Calculated properties

Q: What does ωB97X-D3(BJ) give for gaseous RhF2(NH2)⁺ (quartet, cation of: amidodifluororhodium) (remark: a ground state's spin is unsure)?
A: The zero-point vibrational energy is 0.792 eV, the lowest harmonic frequency is 163 cm^-1 and the maximum harmonic wavenumber ν̃_max is 3566 cm^-1.

Task: estimate the r2SCAN+rVV10 result for the etch step (*Si)2(*SiCl)SiCl + HCl(g) → (*Si)(*SiCl)SiCl2 + *SiH (HCl breaking the Si-Si back bond; biaxially strained by +2%) on Si(100)-(2×1), with one Cl on each dimer atom (1.23 nm² cell).
Answer: r(Si–Cl) (newly formed bond, product) 2.06 angstrom and r(Si–H) (newly formed bond, product) 1.49 angstrom

Q: What does r²SCAN give for Nb on Ir's site at the coherent twin boundary on (111) in Ir (space group #225)?
A: The Bader charge of Nb at the site nearest the fault plane is 1.62 e, the d$_{NN}$(Nb), site closest to fault plane is 2.712 angstrom, the Bader charge of Nb far from the fault is 1.63 e, the nearest-neighbor distance of Nb far from the fault is 2.713 angstrom and the relaxation volume far from the fault is 2.8 Å^3.

Q: What does r²SCAN give for the Pt vacancy on Al-terminated fluorite PtAl2(111) (ideal cut, lowest-energy termination) (remark: not checked against measurements)?
A: The effective formation energy with chemical potentials set by the stoichiometric bulk crystal at 300 °C is 1.63 eV.

Q: What does ωB97M-V//ωB97X-D3(BJ) give for the gas-phase dissociation Ir(acac)(CO)⁻ → Ir(CO)⁻ + acac (acac: acetylacetonato) (remark: not checked against measurements)?
A: The E$_{diss}$ at 0 K is 4.19 eV.

Q: What does HSE06 on r2SCAN geometries give for GaAs (space group F-43m) doped with 6.9×10²⁰ cm⁻³ Cd occupying 3.12% of the Ga sublattice (periodic array of neutral dopants, at the undoped r2SCAN lattice, no spin-orbit coupling) (remark: not checked against measurements)?
A: The VBM position above E$_{F}$ in the charged, jellium-compensated undoped cell with the same hole count is 0.232 eV.

Task: estimate the r2SCAN + SOC result for ReGe2 (space group C2/m) (r2SCAN structure, axes b < c < a).
Answer: mean Fermi velocity v$_{F}$ 2.43 ×10⁵ m/s

Q: What does scalar-relativistic r2SCAN give for an isolated neutral W–Pb atom pair (lowest electronic state found, spin-unrestricted) (remark: spin-contaminated, so the true ground state's may differ)?
A: The net number of unpaired electrons at 1.5 Å is 2, the net number of unpaired electrons at 1.6 Å is 2, the net number of unpaired electrons at 2 Å is 4, the net number of unpaired electrons at 2.2 Å is 4, the net number of unpaired electrons at 2.4 Å is 4 and the net number of unpaired electrons at 2.6 Å is 4.

Q: What does rev-vdW-DF2//r2SCAN+rVV10 give for the reaction Mo(PhEt)2 → C16H19Mo* + H* (by C-H scission; Mo(PhEt)2 = bis(ethylbenzene)molybdenum) at a full inhibitor layer of trimethoxy(propyl)silane (bound by Si(nPr)(OMe)3 → SiC5H13O2* + CH2O* + ½ H2; 2.0 per nm²), less one molecule per cell, on clean (110) facet of Mo (1.54 nm² cell) (remark: not checked against measurements; from a constrained structure, not a true saddle)?
A: The transition-state level, with the zero of energy at the separated reactants is -1.09 eV and the ΔE$_{TS}$ = E$_{TS}$(with inhibitor) − E$_{TS}$(without inhibitor), best site on each surface is 2.00 eV.

Q: What does transition-state theory on optB88-vdW//r2SCAN+rVV10 give for the reaction O-H* + Ta(NtBu)(NMe2)3 → O-Ta(NtBu)(NMe2)2* + HNMe2 (Ta(NtBu)(NMe2)3 = (tert-butylimido)tris(dimethylamido)tantalum) at a full inhibitor layer of (dimethylamino)trimethylsilane (bound by SiMe3(NMe2) + H* → SiC3H9* + C2H7N; 0.7 per nm²) on methylated amorphous SiO$_{2}$ as a model for SiOCH, with 2.8 Si–CH$_{3}$ nm⁻² and 1.4 OH nm⁻² (1.45 nm² cell, gas at 10 Pa) (remark: not checked against measurements; one patch of a glass that a learned potential made; the slab may have a lower form; with estimated vibrations)?
A: The log10 of the net rate per site in s⁻¹ at 150 °C, for this reaction in the absence of competing ones is 3.9, the log10 of the net rate per site in s⁻¹ at 250 °C, for this reaction in the absence of competing ones is 2.9 and the log10 of the net rate per site in s⁻¹ at 350 °C, for this reaction in the absence of competing ones is 2.0.

Task: estimate the PBEsol ΔSCF on r2SCAN geometries result for sulfur on the oxygen site (SO) in ZnGaInO$_{4}$ (space group #10) (Ga and Zn ordered in rows, charge 0, on the O site with 1 Ga at 1.94 Å and 3 In at 2.21 to 2.23 Å, atom: O with 2 Ga at 1.92 to 1.93 Å and 2 Zn at 2.03 Å, 4.2 Å from the defect) (remark: such values missed their lab check).
Answer: oxygen 1s core-electron binding energy minus its value at the same site in the defect-free lattice 0.26 eV and O 1s core-level binding energy shift relative to the average over O sites in the perfect crystal 0.35 eV

Q: What does PBE0-D3(BJ)/SMD//B3LYP-D4 with no outer waters give for the aqueous conversion of [Cu(C3H3O4)(H2O)4]⁺ (square pyramidal, doublet, ligand bound by 1 carboxyl O, protonated at carboxyl O) to [Cu(C3H3O4)(H2O)5]⁺ (octahedral, doublet, ligand bound by 1 carboxyl O, protonated at carboxyl O) (balanced by liquid water; ligand, in any protonation state: malonate) (remark: not checked against measurements)?
A: The ΔG° at 25 °C is 7.2 kJ mol⁻¹.

Task: estimate the r2SCAN+rVV10 result for O$_{2}$ precursor or reactant on an unpassivated α-Al$_{2}$O$_{3}$(0001) surface (coverage 0.73 per nm², intact).
Answer: Bader charge on the adsorbate (net, positive for electron loss) -0.04 e, adsorbate-induced shift of the vacuum level -0.26 eV and absolute Hirshfeld spin moment of the adsorbate 1.92 μB

Q: What does r2SCAN + SOC + Boltzmann transport with a constant relaxation time give for InNi$_{2}$Ti$_{2}$ (space group #136) (r2SCAN structure) (remark: the same calculation in r2SCAN missed its lab check on Hall coefficients for a constant mean free path; so anisotropic that a polycrystal's value can lie far from the mean)?
A: The ordinary R$_{H}$ (B ∥ a, B → 0, 295 K) is 3.89 ×10⁻¹⁰ m³/C, the ordinary part of the weak-field Hall coefficient at 295 K for H//c (R$_{H}$ < 0 if electron-like) is 7.56 ×10⁻¹⁰ m³/C and the ordinary R$_{H}$ at 295 K (low-field limit, directional average, negative if electron-like) is 5.11 ×10⁻¹⁰ m³/C.

Task: estimate the r²SCAN result for Cu (space group #225) (under a constant hydrostatic pressure of 4 GPa, in tension along [111], other stresses relaxed, stress and strain counted from the hydrostatic state) (remark: past the first instability in r2SCAN).
Answer: effective elastic modulus of the slowest sound wave at tensile strain ε = 12.5% -3.2 GPa, effective elastic modulus of the slowest sound wave at tensile strain ε = 15% -8.7 GPa and effective elastic modulus of the slowest sound wave at tensile strain ε = 18.8% -15.6 GPa

Q: What does rev-vdW-DF2 with HSE06 band edges give for zinc on the arsenic site (ZnAs) in monoclinic As$_{2}$Se$_{3}$ (on the 4e site with 3 Se neighbours at a mean 2.42 Å, with the pure elements as reservoirs) (remark: not checked against measurements)?
A: The defect formation energy E^f for a mid-gap Fermi level is -0.15 eV and the q minimizing the formation energy E$_{f}$(q) at E$_{F}$ = E$_{g}$/2 above the VBM is -1 e.

Q: What does r²SCAN give for magnesium on the hafnium site neighboring an oxygen vacancy (MgHf–VO) in monoclinic HfO$_{2}$ (charge 0, on the O site with 3 Hf at 2.04 to 2.14 Å, atom: Hf with 6 O at 2.02 to 2.15 Å, 2.3 Å from the defect)?
A: The ground-state Bader charge of Hf is 2.60 e and the Bader charge difference Δq of Hf (defective minus pristine crystal) is -0.05 e.

Q: What does ωB97M-V//ωB97X-D3(BJ) give for gaseous IrMe(CO)4 (name: tetracarbonyl(methyl)iridium) (remark: not checked against measurements)?
A: The vertical ionization energy is 8.80 eV, the adiabatic ionization energy is 7.83 eV, the EA_ad is 0.43 eV and the anion VDE is 1.68 eV.

Task: estimate the ωB97M-V//ωB97X-D3(BJ) result for the ReCl$_{4}$⁻ + Cl dissociation channel of electron attachment to an isolated ReCl$_{5}$ molecule (remark: not checked against measurements; far from the other functionals).
Answer: thermodynamic threshold (T = 0 K) -1.11 eV

Task: estimate the rev-vdW-DF2//r2SCAN+rVV10 result for the reaction Hf* + 4 F* + 2 pyridine(g) → Hf vacancy + HfF4(py)2(g) (py = pyridine) at a top Hf atom (originally bonded to already come out onto the surface, 6.3 Å from its site, and has 6 F) on fluorinated ($\bar{1}$11) surface of monoclinic HfO$_{2}$ with 18.3 F atoms per nm² (in a rebuilt form of the surface, 1.31 nm² cell) (remark: not checked against measurements; the surface has many rebuilt forms, and lower ones may exist; the surface is metastable, as it has a lower form).
Answer: energy of the overall reaction per atom removed 0.24 eV

Task: estimate the r2SCAN+rVV10 with PBEsol's Born charges and ε∞ result for rutile TiO2 with 7 Sn for Ti in 8 formula units (one quasi-random cell, stress-free, space group Immm, the ideal rutile cell's axes a ≤ b, single domain at 0 K and fixed strain) (remark: this method missed its lab check; undoped rutile TiO2 comes out much too soft).
Answer: lowest principal value of the static dielectric constant κ 13.8, second-largest eigenvalue of the total (electronic + ionic) dielectric tensor 16.0 and largest principal static dielectric constant 18.2

Task: estimate the r2SCAN on HSE06 geometries result for iron on the silicon site (FeSi) in Si$_{2}$N$_{2}$O (space group #36) (charge +1, spin 3/2, about C1 symmetry, nucleus: Fe with 1 O at 1.74 Å and 3 N at 1.79 to 1.80 Å, part of the defect and with the most spin) (remark: transition-metal guests' couplings missed their lab check; the ground state is unsure; the orbital term is left out, and may be large).
Answer: isotropic hyperfine constant a of iron-57 -10.6 MHz and axial component T of the ⁵⁷Fe hyperfine tensor (A∥ = a$_{iso}$ + 2T) -2.49 MHz

Q: What does r²SCAN give for wz-AlN:Mg,Hf with 16.7% Mg and 16.7% Hf as percentages of all cation sites ((0001) film at -2% biaxial strain, one quasi-random Al32Mg8Hf8N48 cell) (remark: the same calculation in r2SCAN+rVV10 missed its lab check)?
A: The ε$_{∞}$ perpendicular to c is 4.73 and the optical dielectric constant along the c-axis is 4.97.

Q: What does HSE06 + Boltzmann transport with a constant mean free path give for AlPt$_{2}$ (space group #62) (r2SCAN structure, axes b < a < c) (remark: the same calculation in r2SCAN missed its lab check; a component's sign depends on the scattering that is assumed)?
A: The ordinary R$_{H}$ (B ∥ a, B → 0, 295 K) is 1.60 ×10⁻¹⁰ m³/C, the initial slope dρ_H/dB of the ordinary Hall resistivity for B ∥ b at 295 K (negative if electron-like) is 2.89 ×10⁻¹⁰ m³/C, the ordinary part of the weak-field Hall coefficient at 295 K for H//c (R$_{H}$ < 0 if electron-like) is -0.826 ×10⁻¹⁰ m³/C and the ordinary R$_{H}$ at 295 K (low-field limit, directional average, negative if electron-like) is 1.22 ×10⁻¹⁰ m³/C.

Q: What does ωB97M-V//r2SCAN+rVV10 give for SiF4 adsorbed on bare AlN(10-10) (coverage 1.08 per nm², intact) (remark: not checked against measurements; at best metastable, as a reacted form is lower in r2SCAN+rVV10)?
A: The adsorption energy (negative if bound) is -0.77 eV.

Q: What does r2SCAN+rVV10 give for one Ar atom in Al$_{3}$O$_{3}$N (amorphous) (at one cell's lowest site, centred 1.54 Å from the nearest atom of the undisturbed glass, closest contact Ar to O 2.74 Å, at rest) (remark: a learned potential made the glass; bonds of the glass change)?
A: The Bader charge on Ar is -0.05 e, the maximum displacement d$_{max}$ of any glass atom is 1.35 angstrom, the host strain energy is 0.71 eV and the deformation energy E$_{def}$ remaining after guest removal is 0.47 eV.

Task: estimate the HSE06 on r2SCAN+rVV10 geometries result for the tetragonal P42/nmc phase of HfO$_{2}$ with Sc on 6.25% of the cation sublattice, 1.56% of O sites vacant for charge compensation and a further 3.12% vacant without compensation (stress-free, one quasi-random Hf30Sc2O61 cell) (remark: not checked against measurements; the tetragonal cell is distorted, and is tetragonal only on average).
Answer: calculated electronic band gap (counting any defect levels) 2.1 eV

Q: What does r2SCAN+rVV10 give for the reaction O-H* + HfCl4 → O-HfCl3* + HCl on Cu$_{2}$O(100) with a bridging OH density of 5.6 nm⁻², as a model of the native oxide on Cu (1.43 nm² cell)?
A: The d$_{TS}$(H–Cl) of the bond formed in the reaction is 1.33 angstrom, the d$_{TS}$(Hf–O) of the bond formed in the reaction is 2.01 angstrom, the O–H separation at the saddle point for the bond that breaks is 1.74 angstrom, the Hf–Cl separation at the saddle point for the bond that breaks is 2.76 angstrom and the TS imaginary frequency (lower bound) is 202 cm^-1.

Q: What does r²SCAN give for an O atom (bonded to 4 Zn; 3.18 Å from the defect) at an O vacancy (charge 0; the missing O was bonded to 1 Ga and 2 Zn; nearest metals Ga at 1.6 Å, Zn at 1.7 Å, Zn at 2.4 Å, Zn at 2.8 Å and Zn at 2.8 Å) in amorphous Ga-Zn-O with Ga:Zn = 1:5 (remark: such values missed their lab check; a learned potential made the glass)?
A: The ¹⁷O NMR quadrupolar coupling parameter C_Q is 1.37 MHz and the EFG asymmetry parameter η is 0.85.

Task: estimate the optB88-vdW//rev-vdW-DF2 result for dissociation of adsorbed CH$_{3}$CH(CH$_{3}$)CH$_{3}$ into CH$_{3}$CH(CH$_{2}$)CH$_{3}$* and H* on Al-terminated Al$_{3}$Ta(110) (remark: not checked against measurements).
Answer: reaction energy with each species adsorbed separately 0.57 eV

Q: What does CCSD(T)//PBE0-D3(BJ) give for the gas-phase reaction Pb(NEtMe)2 → Pb(NHMe)(NEtMe) + C2H4 (remark: not checked against measurements)?
A: The H$_{TS}$ − H$_{reactants}$ at 298 K, single step is 243.3 kJ mol⁻¹.

Task: estimate the optB88-vdW//rev-vdW-DF2 result for the reaction Ru(acac)2(CO)2(g) + 18 O3(g) → Ru(s) + 12 CO2(g) + 7 H2(g) + 18 O2(g) (acac: acetylacetonate) (remark: this method missed its lab check, putting depositions too far uphill).
Answer: reaction energy from total electronic energies -58.80 eV, reaction Gibbs energy at 200 °C with all gaseous species at partial pressures of 1 bar -71.35 eV, reaction Gibbs energy at 300 °C with all gaseous species at partial pressures of 1 bar -73.74 eV and reaction Gibbs energy at 400 °C with all gaseous species at partial pressures of 1 bar -76.11 eV